DFT results

Compound & Symmetry & Case & Functional & Result \\
\hline
orthorhombic Ba5Bi2O2 & Ima2, No. 46 & - & DFT-r2SCAN & V/N 36.1 Å3/atom \\
tetragonal AgCd2GaTe4 & I-42m, No. 121 & - & r²SCAN's bands fitted to HSE06's (with spin-orbit coupling) & SOC-included HSE06 gap of the input bands 1.31 eV \\
monoclinic Fe2Ni8Ge & C2/m, No. 12 & - & DFT-r2SCAN & formation energy from the elements -0.11 eV atom⁻¹ \\
orthorhombic BaCrF5 & P212121, No. 19 & - & DFT-r2SCAN & V/N 13.9 Å3/atom \\
Ti3Ru & Fm-3m & - & DFT-r2SCAN & shear modulus 55 GPa; Young's modulus 147 GPa \\
delta-molybdenum mononitride & P63mc, No. 186 & - & DFT-r2SCAN & rms group velocity of electrons at the Fermi energy 3.71 10⁵ m/s; ωp,a 3.25 eV; plasma energy along the b direction 3.25 eV; plasma frequency along the c axis 3.60 eV \\
Sm-124 (Ba2SmCu4O8) & - & - & DFT-r2SCAN & shear modulus 50 GPa; Young's modulus 132 GPa \\
cubic Mg3ZnO4 & Pm-3m, No. 221 & - & ensemble Monte Carlo (on r²SCAN's valleys corrected by HSE06) & Monte Carlo electron mobility along the field 320 cm2/V·s; average carrier energy for electrons under a 300 kV/cm applied field 0.094 eV; mean electron velocity over the first 50 nm of travel (E = 300 kV/cm) 1.77 10⁷ cm/s; v_drift (electrons, F = 300 kV/cm) 1.84 10⁷ cm/s \\
cubic ZrNiCuZn & F-43m, No. 216 & - & DFT-r2SCAN & bulk modulus 147 GPa \\
tetragonal YFe5B2 & P4/mmm, No. 123 & - & DFT-r2SCAN & formation energy from the elements 0.13 eV atom⁻¹ \\
cubic Cu4TiTe4 & P-43m, No. 215 & temperature: 300 & DFT-r2SCAN & max. principal κL (300 K, BTE, r2SCAN) 5.03 W/mK; direction-averaged phonon thermal conductivity of the isotopically pure crystal at 300 K from the Boltzmann transport equation with r2SCAN 5.07 W/mK; four-phonon scattering rate of heat-carrying phonons normalized to their total rate at 300 K (Boltzmann equation, r2SCAN functional) 12.1 %; MFP below which phonons contribute 50% of κ_lat at 300 K (r²SCAN, BTE) 137.9 nm; κph,a (300 K, r2SCAN BTE) 5.03 W/mK; lattice thermal conductivity along the b axis at 300 K (BTE, r2SCAN) 5.03 W/mK \\
quaternary Heusler VFeCoAl & F-43m & - & DFT-r2SCAN & shear modulus 125 GPa; Young's modulus 304 GPa \\